Simulation summary

MnPS3 [C2/m], neutral vacant sulfur site (site 1 of 2), 30-atom supercell, referenced to the pure elements / PET-OMat-S (machine-learned potential) (remark: doubtful: it includes the strain energy of another functional's geometry) / defect formation energy 0.91 eV
Ba2GaTaO6 [P4/mmm], neutral vacant oxygen site (next to 1 Ga and 1 Ta), 30-atom supercell, referenced to the pure elements / DFT-PBEsol / defect formation energy 5.47 eV
B4NP3 [Pmm2], neutral boron self-interstitial, 32-atom supercell, referenced to the pure elements / PBE+D3 (remark: doubtful: it includes the strain energy of another functional's geometry) / defect formation energy 1.05 eV
SnSi2Ge3 [Cm], neutral Si vacancy (site 1 of 3), 36-atom cell, from the pure elements / DFT (LDA) (remark: doubtful: it includes the strain energy of another functional's geometry) / defect formation energy 2.02 eV
MnBi2Te4 [R-3m], neutral antisite tellurium on the manganese sublattice, 28-atom supercell, referenced to the pure elements / PBE+D3(BJ) / defect formation energy 1.14 eV
TiNbRuMo [F-43m], neutral antisite ruthenium on the titanium sublattice, 32-atom supercell, referenced to the pure elements / DFT-PBEsol / defect formation energy 0.62 eV
La2Pd2Cd [P4/mbm], neutral palladium self-interstitial, 30-atom supercell, referenced to the pure elements / DFT-PBEsol / defect formation energy 0.14 eV
TaNbC [P2/m], neutral vacant niobium site, 24-atom supercell, referenced to the pure elements / SevenNet-0 (machine-learned potential) / defect formation energy 3.88 eV
AuIn2 [P4/nmm], neutral In vacancy (next to 5 Au and 8 In), 24-atom cell, In-rich / DFT-PBE / defect formation energy 0.56 eV
ordered Sc0.75In0.25N [C2/m], neutral vacant scandium site (site 1 of 4), 32-atom supercell, referenced to the pure elements / r²SCAN+D3(BJ)-ATM (remark: doubtful: it includes the strain energy of another functional's geometry) / defect formation energy 10.07 eV
PbGe7 [P3m1], neutral vacant lead site, Pb-rich environment, 32 atoms per supercell / PET-OMAD-S (machine-learned potential) / defect formation energy 0.33 eV
Ti2AlN [P6_3/mmc], neutral hydrogen in an interstitial position, 32-atom supercell, referenced to the pure elements / SevenNet-l3i5 (machine-learned potential) / defect formation energy 0.12 eV
Cu3Au-type VPt3, neutral hydrogen in an interstitial position, Pt-rich environment, 32 atoms per supercell / DFT-PBE / defect formation energy 0.68 eV
γ-LiBO2, neutral oxygen self-interstitial, 32-atom supercell, referenced to the pure elements / PBEsol+D3 (remark: doubtful: it includes the strain energy of another functional's geometry) / defect formation energy 2.58 eV
GeSb2Te4 [R3m], neutral vacant tellurium site (next to 3 Sb), 28-atom supercell, referenced to the pure elements / DFT (LDA) / defect formation energy 1.58 eV
alpha-Fe, neutral single vacancy, 32-atom supercell, referenced to the pure elements / SevenNet-0 (machine-learned potential) / defect formation energy 1.34 eV [expt.: Fe (α, Im-3m): vacancy formation energy 1.6 eV (ferromagnetic)]
spinel MgGa2O4 [Fd-3m], neutral hydrogen in an interstitial position, 28-atom supercell, referenced to the pure elements / DFT (LDA) / defect formation energy 2.72 eV
ordered Cd0.25Zn0.75O [P3m1], neutral vacant oxygen site (site 1 of 4), 32-atom supercell, referenced to the pure elements / DFT-PBE / defect formation energy 3.76 eV
TiSiC2 [R3m], neutral titanium self-interstitial, 28-atom supercell, referenced to the pure elements / rev-vdW-DF2 (remark: doubtful: it includes the strain energy of another functional's geometry) / defect formation energy 2.02 eV
Co2Ni3Si10 [C2/m], neutral silicon self-interstitial, 45-atom supercell, referenced to the pure elements / DFT-PBE / defect formation energy 3.72 eV
ordered Sc0.5Al0.5N [P3m1], neutral vacant scandium site, 36-atom supercell, referenced to the pure elements / DFT-PBE / defect formation energy 9.57 eV
Y2GeSiO7 [Cm], neutral O vacancy (site 5 of 5), 33-atom cell, from the pure elements / DFT-PBE / defect formation energy 5.94 eV
CoAl5 [P2/m], neutral Al vacancy (next to 10 Al and 2 Co), 36-atom cell, Al-rich / DFT (r2SCAN) (remark: doubtful: it includes the strain energy of another functional's geometry) / defect formation energy 0.93 eV
ordered Hg0.5Zn0.5S [P6_3mc], neutral copper in an interstitial position, 32-atom supercell, referenced to the pure elements / DFT-PBEsol / defect formation energy 1.51 eV